Ta2Co (space group I4/mcm), (101) surface, no spin
functional: r2SCAN meta-GGA
work function Φ: 4.32 eV

Sc3Hf5Sb4 (space group Amm2)
functional: r²SCAN+rVV10
mean atomic volume: 23.4 Å³ per atom